Relaxed structures from a DFT study of these cases:
- triangular 6-atom Ti islands on the (0001) surface of Ti (P63/mmc); unreconstructed, one layer high on the crystal's own sites, 6×6 cell, one bounded by A steps (square microfacets) and one by B steps (triangular microfacets)
- a triangular 6-atom Ti island on the (0001) surface of Ti (P63/mmc); unreconstructed, one layer high on the crystal's own sites, 6×6 cell

They can include metastable forms, forms that only their symmetry keeps from distorting, and reference structures, such as a clean host or a free molecule. Many lattices were held, and may come from another functional.

A slab (4 Ti atoms), relaxed in PBEsol with the first 2 atoms held:
4
Lattice="2.8997 0 0 1.4499 2.5112 0 0 0 20.9" pbc="T T F"
Ti 2.9 1.674 5.507
Ti 1.45 0.837 7.802
Ti 2.9 1.674 10.184
Ti 1.45 0.837 12.319

A slab (150 Ti atoms), relaxed in PBEsol with the first 72 atoms held:
150
Lattice="17.3982 0 0 8.6991 15.0673 0 0 0 20.9" pbc="T T F"
Ti 2.9 1.674 5.507
Ti 5.799 1.674 5.507
Ti 8.699 1.674 5.507
Ti 11.599 1.674 5.507
Ti 14.498 1.674 5.507
Ti 17.398 1.674 5.507
Ti 4.35 4.185 5.507
Ti 7.249 4.185 5.507
Ti 10.149 4.185 5.507
Ti 13.049 4.185 5.507
Ti 15.948 4.185 5.507
Ti 18.848 4.185 5.507
Ti 5.799 6.697 5.507
Ti 8.699 6.697 5.507
Ti 11.599 6.697 5.507
Ti 14.499 6.697 5.507
Ti 17.398 6.697 5.507
Ti 20.298 6.697 5.507
Ti 7.249 9.208 5.507
Ti 10.149 9.208 5.507
Ti 13.049 9.208 5.507
Ti 15.948 9.208 5.507
Ti 18.848 9.208 5.507
Ti 21.748 9.208 5.507
Ti 8.699 11.719 5.507
Ti 11.599 11.719 5.507
Ti 14.498 11.719 5.507
Ti 17.398 11.719 5.507
Ti 20.298 11.719 5.507
Ti 23.198 11.719 5.507
Ti 10.149 14.23 5.507
Ti 13.049 14.23 5.507
Ti 15.948 14.23 5.507
Ti 18.848 14.23 5.507
Ti 21.748 14.23 5.507
Ti 24.647 14.23 5.507
Ti 1.45 0.837 7.802
Ti 4.35 0.837 7.802
Ti 7.249 0.837 7.802
Ti 10.149 0.837 7.802
Ti 13.049 0.837 7.802
Ti 15.948 0.837 7.802
Ti 2.9 3.348 7.802
Ti 5.799 3.348 7.802
Ti 8.699 3.348 7.802
Ti 11.599 3.348 7.802
Ti 14.499 3.348 7.802
Ti 17.398 3.348 7.802
Ti 4.35 5.859 7.802
Ti 7.249 5.859 7.802
Ti 10.149 5.859 7.802
Ti 13.049 5.859 7.802
Ti 15.948 5.859 7.802
Ti 18.848 5.859 7.802
Ti 5.799 8.371 7.802
Ti 8.699 8.371 7.802
Ti 11.599 8.371 7.802
Ti 14.499 8.371 7.802
Ti 17.398 8.371 7.802
Ti 20.298 8.371 7.802
Ti 7.249 10.882 7.802
Ti 10.149 10.882 7.802
Ti 13.049 10.882 7.802
Ti 15.948 10.882 7.802
Ti 18.848 10.882 7.802
Ti 21.748 10.882 7.802
Ti 8.699 13.393 7.802
Ti 11.599 13.393 7.802
Ti 14.498 13.393 7.802
Ti 17.398 13.393 7.802
Ti 20.298 13.393 7.802
Ti 23.198 13.393 7.802
Ti 2.9 1.674 10.03
Ti 14.498 1.674 10.03
Ti 8.699 11.719 10.03
Ti 17.398 1.691 10.068
Ti 10.164 14.222 10.068
Ti 24.632 14.222 10.068
Ti 8.699 1.607 10.171
Ti 5.818 1.72 10.196
Ti 11.58 1.72 10.196
Ti 4.398 4.179 10.196
Ti 7.224 4.171 10.234
Ti 10.174 4.171 10.234
Ti 13 4.179 10.196
Ti 15.969 4.18 10.171
Ti 18.828 4.18 10.171
Ti 14.523 6.642 10.221
Ti 20.274 6.642 10.221
Ti 5.741 6.73 10.171
Ti 8.699 6.726 10.234
Ti 11.657 6.73 10.171
Ti 17.398 6.68 10.214
Ti 7.279 9.169 10.196
Ti 10.119 9.169 10.196
Ti 15.958 9.213 10.187
Ti 18.839 9.213 10.187
Ti 13.013 9.256 10.221
Ti 21.783 9.256 10.221
Ti 11.604 11.739 10.171
Ti 14.484 11.727 10.214
Ti 17.398 11.708 10.187
Ti 20.313 11.727 10.214
Ti 23.192 11.739 10.171
Ti 13.034 14.215 10.171
Ti 15.889 14.237 10.221
Ti 18.908 14.237 10.221
Ti 21.763 14.215 10.171
Ti 4.262 0.867 12.263
Ti 13.136 0.867 12.263
Ti 2.882 3.258 12.263
Ti 8.699 3.299 12.312
Ti 14.516 3.258 12.263
Ti 7.207 5.884 12.312
Ti 10.192 5.884 12.312
Ti 14.489 8.365 12.301
Ti 17.398 8.36 12.329
Ti 20.308 8.365 12.301
Ti 7.319 10.943 12.263
Ti 10.079 10.943 12.263
Ti 15.939 10.887 12.329
Ti 18.858 10.887 12.329
Ti 17.398 13.404 12.301
Ti 1.452 0.838 12.356
Ti 15.946 0.838 12.356
Ti 7.239 0.858 12.363
Ti 10.159 0.858 12.363
Ti 17.398 3.283 12.391
Ti 4.363 5.84 12.363
Ti 13.035 5.84 12.363
Ti 15.971 5.814 12.399
Ti 18.826 5.814 12.399
Ti 5.823 8.369 12.363
Ti 11.575 8.369 12.363
Ti 13.02 10.924 12.399
Ti 21.776 10.924 12.399
Ti 8.699 13.391 12.356
Ti 11.542 13.426 12.391
Ti 14.448 13.397 12.399
Ti 20.349 13.397 12.399
Ti 23.254 13.426 12.391
Ti 5.753 3.321 12.468
Ti 11.645 3.321 12.468
Ti 8.699 8.424 12.468
Ti 2.861 1.652 14.394
Ti 14.538 1.652 14.394
Ti 8.699 11.764 14.394
Ti 17.398 1.536 14.59
Ti 10.03 14.299 14.59
Ti 24.767 14.299 14.59

A slab (150 Ti atoms), relaxed in PBEsol with the first 72 atoms held:
150
Lattice="17.3982 0 0 8.6991 15.0673 0 0 0 20.9" pbc="T T F"
Ti 2.9 1.674 5.507
Ti 5.799 1.674 5.507
Ti 8.699 1.674 5.507
Ti 11.599 1.674 5.507
Ti 14.498 1.674 5.507
Ti 17.398 1.674 5.507
Ti 4.35 4.185 5.507
Ti 7.249 4.185 5.507
Ti 10.149 4.185 5.507
Ti 13.049 4.185 5.507
Ti 15.948 4.185 5.507
Ti 18.848 4.185 5.507
Ti 5.799 6.697 5.507
Ti 8.699 6.697 5.507
Ti 11.599 6.697 5.507
Ti 14.499 6.697 5.507
Ti 17.398 6.697 5.507
Ti 20.298 6.697 5.507
Ti 7.249 9.208 5.507
Ti 10.149 9.208 5.507
Ti 13.049 9.208 5.507
Ti 15.948 9.208 5.507
Ti 18.848 9.208 5.507
Ti 21.748 9.208 5.507
Ti 8.699 11.719 5.507
Ti 11.599 11.719 5.507
Ti 14.498 11.719 5.507
Ti 17.398 11.719 5.507
Ti 20.298 11.719 5.507
Ti 23.198 11.719 5.507
Ti 10.149 14.23 5.507
Ti 13.049 14.23 5.507
Ti 15.948 14.23 5.507
Ti 18.848 14.23 5.507
Ti 21.748 14.23 5.507
Ti 24.647 14.23 5.507
Ti 1.45 0.837 7.802
Ti 4.35 0.837 7.802
Ti 7.249 0.837 7.802
Ti 10.149 0.837 7.802
Ti 13.049 0.837 7.802
Ti 15.948 0.837 7.802
Ti 2.9 3.348 7.802
Ti 5.799 3.348 7.802
Ti 8.699 3.348 7.802
Ti 11.599 3.348 7.802
Ti 14.499 3.348 7.802
Ti 17.398 3.348 7.802
Ti 4.35 5.859 7.802
Ti 7.249 5.859 7.802
Ti 10.149 5.859 7.802
Ti 13.049 5.859 7.802
Ti 15.948 5.859 7.802
Ti 18.848 5.859 7.802
Ti 5.799 8.371 7.802
Ti 8.699 8.371 7.802
Ti 11.599 8.371 7.802
Ti 14.499 8.371 7.802
Ti 17.398 8.371 7.802
Ti 20.298 8.371 7.802
Ti 7.249 10.882 7.802
Ti 10.149 10.882 7.802
Ti 13.049 10.882 7.802
Ti 15.948 10.882 7.802
Ti 18.848 10.882 7.802
Ti 21.748 10.882 7.802
Ti 8.699 13.393 7.802
Ti 11.599 13.393 7.802
Ti 14.498 13.393 7.802
Ti 17.398 13.393 7.802
Ti 20.298 13.393 7.802
Ti 23.198 13.393 7.802
Ti 2.923 1.688 10.024
Ti 5.799 1.668 10.02
Ti 8.676 1.688 10.024
Ti 4.345 4.188 10.02
Ti 7.254 4.188 10.02
Ti 5.799 6.669 10.024
Ti 14.498 1.615 10.181
Ti 11.617 1.727 10.189
Ti 17.38 1.727 10.189
Ti 10.176 4.201 10.204
Ti 13.017 4.167 10.227
Ti 15.98 4.167 10.227
Ti 18.821 4.201 10.204
Ti 14.498 6.647 10.204
Ti 8.726 6.713 10.204
Ti 11.613 6.705 10.189
Ti 17.384 6.705 10.189
Ti 20.271 6.713 10.204
Ti 7.304 9.197 10.189
Ti 10.117 9.189 10.227
Ti 13.006 9.232 10.204
Ti 15.991 9.232 10.204
Ti 18.88 9.189 10.227
Ti 21.693 9.197 10.189
Ti 23.198 11.639 10.208
Ti 8.648 11.748 10.181
Ti 14.498 11.703 10.189
Ti 20.349 11.748 10.181
Ti 11.599 11.756 10.227
Ti 17.398 11.756 10.227
Ti 10.186 14.188 10.189
Ti 13.048 14.199 10.204
Ti 15.949 14.199 10.204
Ti 18.811 14.188 10.189
Ti 21.678 14.27 10.208
Ti 24.717 14.27 10.208
Ti 1.566 0.904 12.21
Ti 10.033 0.904 12.21
Ti 5.799 8.237 12.21
Ti 4.389 0.849 12.307
Ti 7.21 0.849 12.307
Ti 5.799 3.348 12.324
Ti 14.499 3.304 12.317
Ti 2.93 3.376 12.307
Ti 8.669 3.376 12.307
Ti 4.341 5.819 12.307
Ti 7.258 5.819 12.307
Ti 13.025 5.847 12.35
Ti 15.972 5.847 12.35
Ti 11.576 8.357 12.35
Ti 14.499 8.371 12.288
Ti 17.421 8.357 12.35
Ti 10.11 10.904 12.317
Ti 13.049 10.909 12.35
Ti 15.948 10.909 12.35
Ti 18.887 10.904 12.317
Ti 23.198 13.393 12.255
Ti 13.038 0.864 12.372
Ti 15.959 0.864 12.372
Ti 10.157 5.864 12.422
Ti 18.84 5.864 12.422
Ti 7.267 10.859 12.372
Ti 21.73 10.859 12.372
Ti 8.728 13.389 12.372
Ti 14.498 13.384 12.422
Ti 20.269 13.389 12.372
Ti 11.549 3.327 12.477
Ti 17.448 3.327 12.477
Ti 8.656 8.338 12.477
Ti 20.341 8.338 12.477
Ti 11.605 13.447 12.477
Ti 17.392 13.447 12.477
Ti 2.911 1.68 14.333
Ti 8.688 1.68 14.333
Ti 5.799 6.684 14.333
Ti 5.799 1.668 14.446
Ti 4.345 4.188 14.446
Ti 7.254 4.188 14.446
